Computed values

Formula; Space group; Functional; Mean atomic volume [Å³/atom]
BaSrNiSbO6; F-43m; MACE-MPA-0 (machine-learned potential); 13.4
LuSeF; R-3m; PBEsol; 19.6